GGA-PBE gives AlVO4 (space group I-4m2) a theoretical direct gap E_g,dir of 0.747 eV. rSCAN gives the (11-20) surface of Sc3C2F (space group P-3m1) (9.9 Å film) a theoretical direct gap E_g,dir of 0.737 eV. HSE06@PBE predicts that an AgTlSe(010) slab (space group Pnma) (7.0 Å film) has a theoretical direct gap E_g,dir of 1.729 eV. GGA-PBEsol predicts that a ZrGe₂SiO₈(100) slab (space group Cmmm) (9.3 Å film) has a theoretical direct gap E_g,dir of 0.959 eV.